non-crystalline SiCN hydrogenated to 39 at.% H (cell formula Si36N22C28H54), reaction Si-H + H2S → Si-SH + H2 of one molecule with one Si-H bond, at one 1.49 Å bond picked as typical, with the attacked Si bonded to H at 1.49, N at 1.73, N at 1.78 and C at 1.95 Å, and the leaving H to 1 Si / rev-vdW-DF2 on r2SCAN+rVV10 geometries (remark: not checked against measurements; the glass is a bond-switching model) / insertion energy of the intact molecule from the gas phase to a site beside the bond in the empty glass: -0.47 eV
zinc-blende gallium monophosphide [#216], Ga self-interstitial, charge 0, spin 1/2, about Cs symmetry, nucleus: P with 4 Ga at 2.33 to 2.36 Å, 5.16 Å from the atom with the most spin / DD-PBE0 on HSE06 geometries (remark: this charge is never the stable one; the state is in doubt) / atomic spin population (Voronoi partitioning): 0.013 electrons
an isolated pair of neutral H and Pt atoms, lowest electronic state found, head-on collision, by centre-of-mass energy / scalar-relativistic PBE0 (remark: not checked against measurements) / distance of closest approach r_0 at E = 300 eV: 0.3744 angstrom / distance of closest approach r_0 at E = 1000 eV: 0.2251 angstrom / distance of closest approach r_0 at E = 3000 eV: 0.1313 angstrom
the gas-phase reaction RhCp(CO)(NCMe) → RhCp(NCMe) + CO, NCMe: acetonitrile / ωB97M-V//PBE0-D3(BJ) (remark: not checked against measurements) / bond dissociation energy at 298 K (as an enthalpy): 195.9 kJ mol⁻¹ / G(products) − G(reactants) at 298 K and 1 bar: 146 kJ mol⁻¹ / G(products) − G(reactants) at 500 K and 1 bar: 111 kJ mol⁻¹ / G(products) − G(reactants) at 700 K and 1 bar: 76 kJ mol⁻¹
B–Cl bond cleavage in adsorbed BCl on Rh(211), leaving B* and Cl* / r2SCAN+rVV10//rev-vdW-DF2 (remark: the same calculation in rev-vdW-DF2 missed its lab check; the slab's lower magnetic state isn't used) / barrier height from the adsorbed reactant to the transition state: 0.22 eV
gas-phase reaction NiBr2 → NiBr + Br / PBE0-D3(BJ) / bond dissociation energy at 298 K (as an enthalpy): 311.7 kJ mol⁻¹ / molar reaction entropy Δ_rS_m at 298 K and 1 bar: 124 J/(mol K)
α-cristobalite SiO2(101) with 4.9 single silanols per nm², after replacing 2.5 OH per nm² by Cl, reaction OH(surface) + HCl(g) → Cl(surface) + H2O(g), 1.63 nm² cell / rev-vdW-DF2//r2SCAN+rVV10 (remark: not checked against measurements) / mean ΔE_rxn from zero up to this coverage: 0.17 eV / mean ΔE_rxn from 1.2 nm⁻² up to this coverage: 0.16 eV
magnesium-doped Hf0.5Zr0.5O2 in the polar Pca2_1 phase, Mg on 3.12% of cation sites with compensating V_O on 1.56% of O sites, (001) film with ε_xx = ε_yy = +3% in the film plane, one quasirandom Zr16Hf15MgO63 supercell, monodomain, index 1 for the long axis, index 3 for the polarization direction relative to fluorite / r2SCAN+rVV10 (remark: not checked against measurements) / effective piezoelectric coefficient d33,f of a clamped film along the film normal: -7.22 pm/V